DFT results

interstitial H in amorphous In-Ga oxide (In:Ga = 2:1), 180-atom sample no. 3 by r2SCAN + transition-state theory (remark: a learned potential made the glass; not checked against measurements) -> ratio of the proton's diffusivity to the deuteron's (at 100 °C) 2.7, ratio of the proton's diffusivity to the deuteron's (at 200 °C) 2.1, ratio of the proton's diffusivity to the deuteron's (at 300 °C) 1.8